First-principles data

| compound | space group | system | functional | remark | surface energy [J/m2] | measured |
|---|---|---|---|---|---|---|
| CoNiGeSi | Pmc21 | (010) surface, 11.6 Å film | PBEsol | - | 2.3 | - |
| Tl2VCS (11-20) | P-6m2 | thickness t = 3.4 Å | r2SCAN+rVV10 | doubtful: it includes the strain energy of another functional's geometry | 0.8 | - |
| α-CuInSe2 (110) | - | thickness t = 4.2 Å | PBE+D3(BJ)+U | doubtful: it includes the strain energy of another functional's geometry | 0.5 | - |
| Cu (110) | - | thickness t = 9.0 Å | MEAM (force field) | - | 1.4 | Cu (Fm-3m): mean surface energy = 1.7 J/m² (solid-vapor) |
| ordered Ga0.4In0.6As (11-20) | R3m | thickness t = 8.4 Å | LDA | doubtful: it includes the strain energy of another functional's geometry | 0.7 | - |
| half-Heusler YAuSn (110) | - | thickness t = 11.7 Å | PBEsol | - | 1.4 | - |
| MoRu (11-20) | P-6m2 | thickness t = 4.1 Å | PBEsol | - | 3.0 | - |
| ordered Na2S0.5Se0.5 (101) | P4/mmm | thickness t = 7.7 Å | AM05 | - | 0.2 | - |
| anti-CdI2-type Ta2C (10-10) | - | thickness t = 8.1 Å | PBEsol | doubtful: it includes the strain energy of another functional's geometry | 4.1 | - |
| MgGeN2 | P3m1 | (11-20) surface, 9.6 Å film | PBEsol+D3 | - | 1.5 | - |
| tetragonal InTe (100) | I4/mcm | thickness t = 4.3 Å | LDA | doubtful: it includes the strain energy of another functional's geometry | 0.3 | - |
| Ga2GeTe | R3m | (11-20) surface, 8.3 Å film | PBE+D3(BJ) | doubtful: it includes the strain energy of another functional's geometry | 0.6 | - |
| FeCoNi2 (110) | P4mm | thickness t = 5.2 Å | PBEsol | - | 2.8 | - |
| rutile HfO2 (001) | P42/mnm | thickness t = 11.2 Å | MACE-MPA-0 (machine-learned potential) | - | 1.9 | - |
| BaSi (100) | Cmcm | thickness t = 9.9 Å | optB88-vdW | doubtful: it includes the strain energy of another functional's geometry | 1.1 | - |
| Pt3Au2Ag (010) | Amm2 | thickness t = 6.9 Å | PBEsol | - | 1.7 | - |